First-principles data

optB88-vdW//rev-vdW-DF2 predicts that Ru(C2H5)Cp(CO) adsorbed on Ru(10-11) (remark: the same calculation in rev-vdW-DF2 missed its lab check; a bond is so stretched that an adsorbate may be little more than its pieces) has a formation energy (against Ru(s), CH4(g), H2O(g) and H2(g)) of 5.89 eV.
r2SCAN predicts that vacant O site near the boundary between non-crystalline Al2O3 and non-crystalline SiO2 (0.1 Å into the amorphous SiO2 from interface 2, at a site bonded to 1 Al + 1 Si, Fermi level at the VBM of amorphous Al2O3, against O2 molecules) (remark: one site in one model; a nearby site is lower; a lower state of another sort isn't counted; includes a wider rearrangement of the stack; not converged with the cell's size; not checked against measurements) has a formation energy (charge +2) of 3.70 eV.
HISS gives interstitial Cl in a-InGaZnO4 cooled at a rate of 270 K ps⁻¹ (at a site where it rests at charge -1 as a chloride ion, with Cl bonded to Zn at 2.47 Å, Zn at 2.52 Å, Ga at 2.53 Å, Fermi level at the conduction band minimum, against ½Cl2) (remark: a learned potential made the glass; not checked against measurements; one site in one model) a formation energy (charge -1) of -1.05 eV.
HSE06 predicts that hydrogen interstitial close to the amorphous Al2O3/amorphous InGaZn4O7 interface (1.7 Å into the amorphous InGaZn4O7 from interface 2, bonded to 1 O at charge +1, bonded to 2 Zn at charge -1, Fermi level at the VBM of amorphous InGaZn4O7, against H2 molecules) (remark: one site in one model; not checked against measurements) has a formation energy (charge 0) of 2.46 eV and a formation energy (charge -1) of 3.94 eV.
rev-vdW-DF2 gives CH2CH adsorbed on the Al(CH3)-precovered (6.4 nm⁻²), Al/Ni-terminated NiAl(110) surface (0.94 nm² cell) (remark: this method missed its lab check on clean surfaces; the layer rearranges into a higher form than its reference, and a lower one may exist) a formation energy (against CH4(g) and H2(g)) of 3.00 eV and a change in adsorption energy from the clean surface (positive if weaker) of 0.62 eV.
rev-vdW-DF2 predicts that BOC(CH3)(CHC(CH3)(O)) adsorbed on the Co (0001) facet (remark: this method missed its lab check; some starts fell apart, so it may be short-lived) has a formation energy (against BH3(g), H2O(g), CH4(g) and H2(g)) of 2.80 eV.
rev-vdW-DF2 gives Mo((CH3)3CN)(N(CH3)2)2 adsorbed on Si-terminated hexagonal MoSi2(10-11) (remark: this method missed its lab check) a formation energy (against Mo(s), CH4(g), NH3(g) and H2(g)) of 5.02 eV.
RPBE//rev-vdW-DF2 gives Ta(HI)(NH)I adsorbed on N-terminated ε-TaN(10-11) (remark: the same calculation in rev-vdW-DF2 missed its lab check) a formation energy (against Ta(s), HI(g), NH3(g) and H2(g)) of -2.75 eV.